HSE predicts that SnGeSi₈ (Imm2) (uniaxial strain ∥ [001]: +1%) has an a of 3.919 Å, a cell parameter along the b axis of 3.919 Å, a unit-cell parameter c of 28.20 Å, a mass per unit volume of 3.190 g/cc, a ⟨dNN⟩ of 2.393 Å and a shortest Ge–neighbor distance in the first coordination shell of 2.410 Å. HSE gives Zr₄Te₃SeH₄I₄ (R3m) a calculated Eg (direct) of 2.397 eV. HSE predicts that RbLiH₂Br₂Cl₂ (C2) (+2.4% [010] uniaxial strain, lateral dimensions fixed) has a calculated Eg (direct) of 5.646 eV and a hole conductivity effective mass (directional harmonic mean) of 1.823 m_0. r²SCAN predicts that Sr2CaLaNi8 (R3m) (at 12 GPa) has an a of 4.975 Å, a unit-cell parameter c of 24.41 Å, a mass per unit volume of 7.843 g/cc, a ⟨dNN⟩ of 2.613 Å, a shortest Ca–neighbor distance in the first coordination shell of 2.892 Å and a longest center-to-vertex distance in the Ca coordination polyhedron of 3.023 Å.